Formula; System; Theory; Remark; Result
α-cristobalite SiO2(101) with 4.9 single silanols per nm²; "reaction O-Hf(NEtMe)3* + NH3 → O-Hf(NH2)(NEtMe)2* + HNEtMe (co-reactant's ligand exchange; following O-H* + Hf(NEtMe)4 → O-Hf(NEtMe)3* + HNEtMe; the grafted Hf is bonded to one O and one OH of the surface), 1.63 nm² cell"; r2SCAN+rVV10; "this method missed its lab check on barriers; a barrierless path may exist; a lower path may exist; other bonds change too"; "activation barrier relative to the adsorbed state 1.15 eV; TS energy vs. separated reactants 0.36 eV; reverse barrier from the adsorbed products 0.99 eV"
Si(100)-(2×1), with one F on each dimer atom; "etch step (*Ge)SiF3 → *GeF + SiF2(g) (SiF2 leaving; once the site has reacted with 2 F2; Ge in place of two of the site's Si neighbours), 1.18 nm² cell"; RPBE//r2SCAN+rVV10; "r2SCAN+rVV10 missed its lab check on barriers; other bonds change too; the products lie above the transition state; the saddle covers only part of the step"; "barrier height 2.77 eV; effective activation energy E_a,eff (largest uphill climb from any state to a later one, desorption included) 2.77 eV"
H-covered Si(110) surface, apart from the reacting sites; reaction Si2H6(g) → Si2H5* + H* (dissociative adsorption) at two bonded surface atoms (bare Ge and bare Ge), 1.25 nm² simulation cell; RPBE//r2SCAN+rVV10; r2SCAN+rVV10 missed its lab check on barriers; "activation barrier relative to the adsorbed state 0.71 eV; TS energy vs. separated reactants 0.95 eV; reverse activation energy 1.78 eV; energetic span of the reaction path (largest rise from any state to a later one) 0.95 eV"